DFT results

| compound | space group | functional | cell volume per atom [Å³/atom] |
|---|---|---|---|
| Ni2CoP | Pnma | r²SCAN+rVV10 | 10.9 |
| Mg5Se3 | P3 | r²SCAN+rVV10 | 21.3 |
| Fe2Ho2Ge2N | C2/m | r²SCAN | 16.1 |
| GaMoO3 | R-3 | HSE06 | 10.5 |
| ThSr2Se4 | P21/c | r²SCAN | 30.5 |
| CaMo3P | I4/mmm | r²SCAN | 17.8 |
| Ga4Fe4MnCd3S16 | P-42m | HSE06 | 22.6 |
| NbCuO4 | C2/m | r²SCAN | 11.8 |
| ScZnO2 | P-6m2 | r²SCAN | 13.9 |
| FeSnSe2O6 | P1 | r²SCAN+U+rVV10 | 18.6 |
| Mo2Hf4La | Cmmm | r²SCAN | 21.8 |
| Ti3Sb2S8 | R-3m | HSE06+D3 | 21.9 |